First-principles data

When a lithium dopant on a silicon site (site 4 of 8) in 24R-silicon carbide (12.5% Li) is calculated with r2SCAN (remark: doubtful: the moment doesn't fit the electron count, so bands are partly filled on this k-mesh), the total magnetization of the cell is 0.863 Bohr magnetons and the maximum spin magnetic moment on a single atom is 0.351 Bohr magnetons.
When a neutral vacancy on the fluorine sublattice in sodium hydrogen difluoride (space group Pnnm) (32-atom cell) is calculated with r2SCAN, the total magnetization of the cell is 1 Bohr magnetons and the maximum spin magnetic moment on a single atom is 0.253 Bohr magnetons.
We ran PBEsol on a platinum dopant on a zinc site in zinc metagermanate ilmenite (1 in 8) and found that its total magnetization of the cell is 1.926 Bohr magnetons and its maximum spin magnetic moment on a single atom is 1.147 Bohr magnetons.
We ran LDA on Ag2HgBr2I2 (space group C2) and found that its calculated largest gap near EF is 0.838 eV and its calculated HOMO-LUMO gap is 0.838 eV.
We ran r2SCAN on a rubidium dopant on a barium site in intermetallic Ba2MgPd4In3 (space group C222) (1 in 6) and found that its density of electronic states g(E) within roughly 0.4 eV on either side of the Fermi level is 0.487 states/eV per atom.
In experiments on bulk CdTe (F-43m), the band gap is 1.44 eV (298 K). When cadmium telluride(110) surface (space group Pnma) (7.9 Å film) is calculated with sX-LDA, the calculated lowest direct bandgap is 1.800 eV.
When Co2Sb2TeS (space group P21) is calculated with HSE06 (remark: doubtful: it includes the strain energy of another functional's geometry), the formation enthalpy is -0.24 eV/atom.
We ran r2SCAN+rVV10 on Au substituting for Ag in FePd9Ag2 (space group P4/mmm) (1 in 4) (remark: doubtful: it includes the strain energy of another functional's geometry) and found that its substitution energy is -0.21 eV.
When a sheet of TiP2S6 (space group R3) (1 layer) is calculated with r2SCAN+D3(BJ), the ionization potential is 6.66 eV.
We ran r2SCAN on intermetallic Hf3FeRh2(110) surface (space group P4/mmm) (8.8 Å film) and found that its DOS spin polarization near EF is -6.23 %.
When intermetallic PtPd2Al(101) surface (space group I4/mcm) (8.9 Å film) is calculated with LDA (remark: doubtful: it includes the strain energy of another functional's geometry), the surface energy per unit area is 2.05 J/m2.
We ran PBEsol on BaCaTiSe4 (barium calcium titanium selenide) (space group P21/m) and found that its ρ_calc is 4.582 g/cc, its average nearest-neighbor distance ⟨dNN⟩ is 2.564 Å, its unit-cell edge length a is 6.846 Å, its b-axis lattice constant is 6.863 Å, its unit-cell parameter c is 8.770 Å and its interaxial angle β in the conventional cell is 107.8 degrees.
We ran GAM on Ge substituting for In in wolframite-type InVO4 (space group P2/c) (1 in 4) (remark: doubtful: it includes the strain energy of another functional's geometry) and found that its substitution energy is 0.43 eV.
We ran r2SCAN+D3(BJ)-ATM on Ga7P3As3Sb (space group Cm) and found that its calculated largest gap near EF is 0.247 eV and its calculated HOMO-LUMO gap is 0.247 eV.
We ran r2SCAN on intermetallic MgZr2Sn(100) surface (space group I4/mmm) (6.5 Å film) and found that its average nearest-neighbor distance ⟨dNN⟩ is 3.059 Å, its vertical distance between the film's topmost and bottommost nuclei is 4.489 Å and its minimum distance between any two atoms is 3.029 Å.
We ran r2SCAN+rVV10 on an antimony dopant on a zinc site (site 4 of 5) in MgHg2Zn5S8 (magnesium mercury zinc sulfide) (space group P3m1) (1 in 15) and found that its calculated largest gap near EF is 0.829 eV and its calculated HOMO-LUMO gap is 0.188 eV.
When intermetallic Pd5Cu4(101) surface (space group I4/mmm) (13.4 Å film) is calculated with r2SCAN, the surface energy per unit area is 1.74 J/m2.
When the (001) surface of Ba3SiO (space group Pnma) (14.8 Å film) is calculated with HSE06, the surface energy per unit area is 0.44 J/m2.
We ran HSE06 on intermetallic Ti4Co(100) surface (space group I4/m) (7.0 Å film) and found that its vacuum work function is 3.70 eV.
When a neutral vacancy on the cesium sublattice in Cs2N3Br (space group P4/mbm) (24-atom cell, from the pure elements) is calculated with r2SCAN, the E_f is 4.44 eV.
When a neutral germanium-on-indium antisite defect (site 2 of 2) in In2SnGeTe4 (space group P2/m) (32-atom cell) is calculated with HSE06, the density of electronic states g(E) within roughly 0.4 eV on either side of the Fermi level is 0.324 states/eV per atom.
When a titanium dopant on a thallium site in Li2AgTlCl6 (lithium silver thallium chloride) (space group R3) (1 in 4) is calculated with PBEsol, the substitution energy is -3.83 eV.
We ran PBEsol on intermetallic CaMg4Ag2(001) surface (space group P42/mnm) (11.3 Å film) (remark: doubtful) and found that its density of electronic states g(E) within roughly 0.2 eV on either side of the Fermi level is 0.468 states/eV per atom.
We ran HSE03 on intermetallic Sr2PdAl(11-20) surface (space group R3m) (8.7 Å film) and found that its calculated bandgap energy is 0.00 eV.
When a neutral vacancy on the tin sublattice (site 1 of 5) in Si7Ge2Sn5 (space group P1) (42-atom cell) is calculated with PBEsol, the calculated HOMO-LUMO gap is 0.000 eV.
When a 2D form of Bi2Sb4STe8 (space group Cm) (1 layer) is calculated with r2SCAN+rVV10, the ionization potential is 5.22 eV.
When K3ScTa2O9 (potassium scandium tantalum oxide) (space group P-3m1) is calculated with MS2, the density of electronic states g(E) within roughly 0.4 eV on either side of the Fermi level is 0.549 states/eV per atom.
When a neutral native iridium interstitial in intermetallic SrNbIr2Al (space group I-4m2) (25-atom cell) is calculated with HSE06, the density of electronic states g(E) within roughly 0.4 eV on either side of the Fermi level is 0.482 states/eV per atom.
We ran SevenNet-l3i5 (machine-learned potential) on Zn substituting for Ga in Y2GaSi2 (space group P4/mbm) (1 in 6) and found that its substitution energy is 0.10 eV.
We ran HSE12 on HfTi2N3 (hafnium titanium nitride) (space group P4/nmm) and found that its density of electronic states g(E) within roughly 0.4 eV on either side of the Fermi level is 0.287 states/eV per atom.
We ran MS-PBEl on Hf2SSe3 (space group P2/m) and found that its harmonic mean of the directional hole effective masses is 0.279 m_e.
We ran HSE06 on a 2D form of GeAsSe and found that its ionization potential is 5.37 eV.